Computed values

- monoclinic HfO2 (space group P21/c), Ca on Hf's site next to W on Hf's site, in its lowest form at each charge: DD-r2SCAN (remark: not checked against measurements) (-/2-) double acceptor level above the valence band 4.34 eV, pressure coefficient of the (-1/-2) transition level relative to the valence band maximum 28 meV/GPa, d[E$_{C}$ − ε(-1/-2)]/dP -21 meV/GPa
- GaN, Mg–Li defect pair (Mg$_\text{Ga}$–Li$_\text{Ga}$), net spin 2 μB at charge +1 and 1 μB at charge 0: DD-r2SCAN (remark: the same atoms are lower as another defect) (+/0) donor level above the valence band 0.80 eV, (+/0) donor level below the conduction band 2.89 eV
- InAlP2 (space group P-4m2), Si on P's site: r2SCAN with HSE06 band edges (remark: this method missed its lab check) (0/-) acceptor level above the valence band 0.71 eV, (0/-) acceptor level below the conduction band 1.56 eV
- one excess Ni atom in hydrogenated a-SiCN at 21 at.% H, mean over cells' lowest sites: PBEsol on r2SCAN geometries (remark: not checked against measurements; the glass is a bond-switching model; the guest binds to a flaw of the glass in some cells) (2+/0) transition level above the valence band 0.73 eV, (0/-) acceptor level above the valence band 1.66 eV
- Co atom inserted into amorphous Zr$_{2}$Al$_{2}$O$_{7}$, mean over cells' lowest sites: HSE06 on r2SCAN geometries (remark: not checked against measurements; a learned potential made the glass) (3+/2+) triple donor level above the valence band 1.12 eV, (2+/+) double donor level above the valence band 3.46 eV
- ordered Hf$_{0.5}$Zr$_{0.5}$O$_{2}$ (space group P2$_{1}$), Ag atom occupying a Hf lattice site, an ordered alloy: hybrid DFT (HSE06) (remark: less sure for a partly filled d or f shell; the host's gap may be too narrow) (2-/3-) triple acceptor level above the valence band 2.85 eV, (2-/3-) triple acceptor level below the conduction band 2.88 eV
- cubic ordered Ga$_{0.875}$Al$_{0.125}$As (space group F$\bar{4}$3m), Ir atom occupying a Ga lattice site, an ordered alloy, on the 4a site with 4 As neighbours at a mean 2.46 Å: G₀W₀@r2SCAN + r2SCAN relaxation energies (remark: spin-orbit coupling matters here, and is left out; less sure for a partly filled d or f shell; not converged with the cell's size; not checked against measurements) (+/0) donor level above the valence band 0.74 eV, (0/-) acceptor level above the valence band 1.10 eV
- Ge4SeS3 (space group P-1), interstitial Si, an ordered alloy: hybrid DFT (HSE06) (remark: a charge may not be stable; a lower state may be missing; this method missed its lab check) (4+/2+) transition level above the valence band 0.18 eV, (4+/2+) transition level below the conduction band 1.46 eV